MACE-MPA-0 (machine-learned potential) run on Au2PdSn (#119) (remark: without LO-TO splitting) finished: highest phonon wavenumber at q = 0 (without LO–TO splitting) = 125 1/cm
DFT (PBEsol) run on SrTe (#194), at 1.5 GPa (remark: without LO-TO splitting) finished: highest phonon wavenumber at q = 0 (without LO–TO splitting) = 171 1/cm
DFT (PBEsol) run on Ga (Cmcm) finished: mean density of states in a window of roughly ±0.2 eV centred on E_F = 0.348 states/eV per atom, average Fermi velocity = 14.15 10⁵ m/s
revTPSS run on W3NbC4 (Cmm2) finished: atomic volume = 11 A^3/atom
EAM (force field) run on Ta2Ag (#129), in the Ta2Pd lattice finished: lowest Γ-point phonon frequency excluding acoustic modes (imaginary reported as negative) = 74.80 1/cm
r2SCAN meta-GGA run on SrLaCu2P2 (P-3m1) finished: intrinsic resistivity at 300 K = 64 μΩ cm
WC run on Ga3Al3N5As (P3m1) (remark: doubtful: it includes the strain energy of another functional's geometry) finished: formation energy per atom = -0.8 eV atom⁻¹
PET-OMAD-S (machine-learned potential) run on IrCu2Al (#10) finished: lowest Γ-point phonon frequency excluding acoustic modes (imaginary reported as negative) = 79.23 1/cm
rVV10 run on HfPt3S6Se2 (#156) finished: atomic volume = 21 A^3/atom
r²SCAN+SOC run on Hf4GaPC2 (#187) finished: atomic volume = 16 A^3/atom
DFT (PBEsol) run on Cs4AuHCl2 (#10) finished: isotropic shear modulus μ (Hill approximation) = 5.88 GPa, E_VRH = 15.14 GPa, Poisson's ratio ν_H in the Hill approximation = 0.287, longitudinal acoustic velocity (polycrystalline average) = 2.183 km/s, v_t (polycrystal) = 1.194 km/s
DFT-LDA run on Ca2HfZrGe2O10 (#2) (remark: doubtful: it includes the strain energy of another functional's geometry) finished: formation energy per atom = -3.1 eV atom⁻¹
DFT-LDA run on Ba2CuAuO4 (#123), (100) plane strained biaxially by -3% finished: mean density of states in a window of roughly ±0.2 eV centred on E_F = 0.731 states/eV per atom, max. atomic spin moment m_s = 0.001 μB
HSE06+D3(BJ) run on TaZr2S6 (#164) finished: atomic volume = 20 A^3/atom
DFT (PBEsol) run on SrCaAg2Cu2Si4 (#21) finished: atomic volume = 18 A^3/atom
r2SCAN meta-GGA run on In2Ga3P4Sb (#160), (0001) plane strained biaxially by +0.8% finished: lowest Γ-point phonon frequency excluding acoustic modes (imaginary reported as negative) = 39.86 1/cm
SevenNet-l3i5 (machine-learned potential) run on LaHf3 (P-6m2) finished: formation energy per atom = 0.1 eV atom⁻¹
rigid-ion Morse (force field) run on Ba2GeO4 (#139), uniaxially strained by -1% along [001] finished: lowest Γ-point phonon frequency excluding acoustic modes (imaginary reported as negative) = 102.2 1/cm
PET-MAD-S 1.6 (machine-learned potential) run on Ta7Pt (#139) finished: lowest Γ-point phonon frequency excluding acoustic modes (imaginary reported as negative) = 99.28 1/cm
r²SCAN-L run on Ca2CuIn (#123) finished: calculated band-gap energy = 0.0 eV
HSE06 hybrid DFT run on RaTiO3 (#221) finished: calculated band-gap energy = 3.0 eV
r2SCAN meta-GGA run on Cu2TiS3 (#12), in the Cu2HfS3 lattice finished: calculated smallest valence-to-conduction band gap at the same k-point = 0.609 eV
DFT (PBEsol) run on Au2CdGeTe4 (#121), in the Au2CdSiTe4 lattice finished: mean density of states in a window of roughly ±0.2 eV centred on E_F = 0.132 states/eV per atom
HSE06 hybrid DFT run on AgGaCl3Br (P1), +2% uniaxial strain along [100], other dimensions held finished: calculated band-gap energy = 4.7 eV
DFT (PBEsol) run on AgCu2SiS4 (#121) finished: second-order elastic constant C33 = 102.9 GPa, second-order elastic constant C44 = 32.95 GPa, Poisson's ratio ν_H in the Hill approximation = 0.372, longitudinal acoustic velocity (polycrystalline average) = 5.180 km/s, v_t (polycrystal) = 2.336 km/s, Debye temperature derived from elastic moduli = 298.3 K
PET-OMat-S (machine-learned potential) run on TaRu5Al4 (P4/mmm) finished: bulk modulus B_0 = 203 GPa
DFT (PBEsol) run on ScSnTe (#129), (001) plane strained biaxially by -0.5% finished: atomic volume = 24 A^3/atom
PET-OMat-S (machine-learned potential) run on HfZr2 (#191) finished: atomic volume = 23 A^3/atom
DFT (PBEsol) run on Pb4SSe2Te (#115) finished: CBM effective mass = 0.54 m0
PBEsol+DMFT run on Nb3CrC4 (#221), (001) plane strained biaxially by -2% finished: calculated band-gap energy = 0.0 eV
DFT (PBEsol) run on KNaSn2Cl6 (#146) finished: Debye temperature derived from elastic moduli = 110.9 K
GAM run on CsInW2O8 (#164), -3% biaxial strain parallel to (10-10), zero out-of-plane strain finished: average ε_∞ = 2.847, mean long-wavelength refractive index = 1.687